Simulation summary

Compound & Space group & Case & Theory & Result & experiment \\
\hline
B-tantala & - & at 6 GPa & DFT (PBEsol) & min. optical phonon freq. at Γ (imag. as negative) 84.00 1/cm; direction-averaged optical dielectric constant 5.760; long-wavelength refractive index n$_{∞}$ averaged over polarisation directions 2.400 & Ta2O5 (phase not stated) at ambient pressure: electronic permittivity 4.8, refractive index 2.24 (single crystal, at 514.5 nm) \\
pyrochlore Lu$_{2}$Zr$_{2}$O$_{7}$ & Fd-3m & - & MACE-MPA-0 (machine-learned potential) & min. optical phonon freq. at Γ (imag. as negative) -37.60 1/cm & - \\